First-principles data

zinc-blende SiGe, Co_i defect, alloy with ordered site occupancy, spin-only moment 2 μ_B at charge state +1, 3 μ_B at charge state 0 / r2SCAN meta-GGA / generalized coordinate change ΔQ, charge states +1/0 0.33 amu^½ Å / maximum ionic displacement between the +1 and 0 charge states 0.01 Å
aluminium nitride (AlN), N_Al defect, total spin moment of 1 μB in the +1 charge state and 0 μB in the 0 charge state / HSE06 hybrid DFT / generalized coordinate change ΔQ, charge states +1/0 2.06 amu^½ Å / maximum ionic displacement between the +1 and 0 charge states 0.48 Å
beta-Si3N4 (P63/m), Mg on Si's site next to a vacancy of N, on the N site with 3 Si neighbours at a mean 1.73 Å, net spin 0 μB at charge -1 and 1 μB at charge -2 / DD-r2SCAN / generalized coordinate change ΔQ, charge states -1/-2 2.18 amu^½ Å / maximum ionic displacement between the -1 and -2 charge states 0.24 Å
4H-carborundum (P63mc, No. 186), Ti_i defect, total spin moment of 2 μB in the +2 charge state and 3 μB in the +1 charge state / DD-r2SCAN / generalized coordinate change ΔQ, charge states +2/+1 0.77 amu^½ Å / maximum ionic displacement between the +2 and +1 charge states 0.06 Å
N vacancy near the Si3N4/polar-Al0.25Ga0.75N interfaces, 0.8 Å deep in Al0.25Ga0.75N from interface 2, the N-polar (000-1) face of Al0.25Ga0.75N in contact with Si3N4, coordinated by 3 Ga and 1 Si / HSE06 hybrid DFT (remark: one site in one model; this method missed its lab check; includes rebonding) / offset ΔQ of the potential energy minima in the configuration coordinate diagram, +3/+1 6.8 amu^½ Å
sapphire (aluminum(III) oxide), Co_i defect, total spin moment of 3 μB in the +2 charge state and 2 μB in the +1 charge state / r2SCAN meta-GGA / generalized coordinate change ΔQ, charge states +2/+1 1.06 amu^½ Å / maximum ionic displacement between the +2 and +1 charge states 0.08 Å
indium gallium zinc oxide (InGaZnO4) (P2/m, No. 10), H_i-Sn_Ga, no cation disorder, net spin moment 1 μB in charge state +1 and 0 μB in charge state 0, charge state +1 being a metastable configuration / HSE06 hybrid DFT (remark: one charge is never the lowest (negative U); the pair isn't bound at some charges) / generalized coordinate change ΔQ, charge states +1/0 3.57 amu^½ Å / maximum ionic displacement between the +1 and 0 charge states 0.67 Å
monoclinic hafnium(IV) oxide, C_O defect, oxygen site having 3 hafnium neighbours, mean distance 2.08 Å, excess of spin-up over spin-down worth 1 μB at charge +1 and 0 μB at charge 0, charge 0 relaxed to a metastable form / HISS (remark: it has rearranged away from the named sites; one charge is never the lowest (negative U)) / generalized coordinate change ΔQ, charge states +1/0 5.13 amu^½ Å / maximum ionic displacement between the +1 and 0 charge states 0.50 Å